First-principles data

compound  space group  theory  remark  result
Ir(111)/Na2O(111) interface  -  r²SCAN+rVV10  this method failed a lab check: a work of adhesion's change between two substrates  work of separation (WoS) 0.760 J/m2; adhesion work (no more than twice the surface energy of the metal) 0.760 J/m2; equilibrium wetting angle θeq 138 °
P6/mmm NbB2(10-11) on Imm2 Cu2GeTe3(010)  -  r²SCAN+rVV10  -  work of interfacial separation 1.17 J/m2; smallest cross-interface atomic separation 2.06 Å; Φ(film) − Φ(substrate) -0.241 eV
monoclinic ScNbO4(010) covered by rhombohedral Ga2O3(10-11), coincidence cell 2  -  r²SCAN+rVV10  -  work of interfacial separation 1.31 J/m2; smallest cross-interface atomic separation 1.98 Å; interfacial dipole 0.737 eV
Ge2Te3  P-31m, No. 162  r²SCAN+rVV10  -  D_calc 5.92 g/cm^3; ΔE vs. competing phases 19 meV per atom; E_coh 3.14 eV per atom; DOS at EF 0.39 per eV per atom
Rh(111) on Al2O3(11−20) (corundum structure)  -  r²SCAN+rVV10  this method failed a lab check: a work of adhesion's change between two substrates  work of separation (WoS) 1.78 J/m2; adhesion work (no more than twice the surface energy of the metal) 1.78 J/m2; equilibrium wetting angle θeq 110 °
WSi2N4 monolayer/AuIn2(111) interface  -  r²SCAN+rVV10 with HSE06 band edges  this method failed a lab check: a barrier's change between two contacts, against spectra  n-type barrier height 0.862 eV; p-type barrier height 1.83 eV
cubic PbSe(111) covered by hexagonal LaSeF(0001)  -  r²SCAN+rVV10  -  work of interfacial separation 1.17 J/m2; smallest cross-interface atomic separation 2.50 Å; interfacial dipole -0.770 eV
I4/mcm Ni2B(110) on C2/c LuNbO4(010)  -  r²SCAN+rVV10 with HSE06 band edges  this method failed a lab check: a barrier's change between two metals on one substrate  n-type barrier height 0.790 eV; p-type barrier height 4.41 eV
YZr5N6  C2/m  r2SCAN  -  formation energy from the elements -1.94 eV per atom
chalcopyrite BeSiAs2  I-42d, No. 122  r²SCAN+rVV10  -  magnetization M 0.00 μB/atom
rhombohedral AlF3(10-14) covered by cubic CaO(100), coincidence cell 3  -  r²SCAN+rVV10  -  work of interfacial separation 0.665 J/m2; smallest cross-interface atomic separation 1.80 Å; interfacial dipole -3.14 eV
bcc Cs(110) covered by body-centered tetragonal In(101), coincidence cell 3  -  r²SCAN+rVV10  -  work of interfacial separation 0.661 J/m2; smallest cross-interface atomic separation 3.59 Å; Φ(film) − Φ(substrate) 1.84 eV
Zn4Se3S  P-43m  HSE06  -  min[E_CB2(k) − E_CB1(k)] for k near the CBM (HSE06, up to 5 eV) 1.17 eV
MnW in contact with a-SiO2  -  r2SCAN  a learned potential made the glass  effective workfunction Φ_eff 4.20 eV; work function of the metal surface exposed by separating the interface 4.21 eV; W_sep (unrelaxed) 2.10 J/m2
chalcopyrite CuBS2(103) covered by trigonal SrMg2Bi2(10-11)  -  r²SCAN+rVV10 with HSE06 band edges  -  valence-band offset (film minus the substrate) 1.81 eV; conduction-band offset (film minus the substrate) -0.359 eV
Os(0001)/β-gallia-type Ga2O3(010) interface  -  r²SCAN+rVV10  -  equilibrium interfacial distance d0 1.82 Å
Cr(110)/Ca-ended CaZrO3(010) interface  -  r²SCAN+rVV10  this method failed a lab check: a work of adhesion's change between two substrates  work of separation (WoS) 1.33 J/m2; adhesion work (no more than twice the surface energy of the metal) 1.33 J/m2; equilibrium wetting angle θeq 125 °
tetragonal Sr2TiO4(001) covered by cubic SrZrO3(100)  -  r²SCAN+rVV10 with HSE06 band edges  -  valence-band offset (film minus the substrate) 0.398 eV; conduction-band offset (film minus the substrate) 1.71 eV
In(101)/LiYF4(101) interface  -  r²SCAN+rVV10  -  equilibrium interfacial distance d0 2.52 Å
cubic TiN(100) covered by monoclinic TaS3(10-1)  -  r²SCAN+rVV10  -  work of interfacial separation 0.805 J/m2; smallest cross-interface atomic separation 2.48 Å; Φ(film) − Φ(substrate) 2.06 eV
orthorhombic Si2N2O(010) covered by fcc Ag(111)  -  r²SCAN+rVV10  -  smallest cross-interface atomic separation 2.30 Å; interfacial dipole -1.09 eV
film of fcc Au(111) on tetragonal CaHCl(001)  -  r²SCAN+rVV10 with HSE06 band edges  this method failed a lab check: a barrier's change between two metals on one substrate  n-type barrier height 2.33 eV; p-type barrier height 2.60 eV
monoclinic TaON(111) covered by fcc Pd(100)  -  r²SCAN+rVV10  -  smallest cross-interface atomic separation 2.04 Å; interfacial dipole 0.0891 eV
R-3m MoB2(10-14) on R-3m Bi2Te3(0001)  -  r²SCAN+rVV10  -  smallest cross-interface atomic separation 2.75 Å; interfacial dipole 0.512 eV